Computed values

With rev-vdW-DF2, we obtain for atomic H on H-precovered Rh(211) (15.0 H/nm²) (1.07 nm² cell) a nearest surface Rh distance from adsorbate H of 1.83 Å.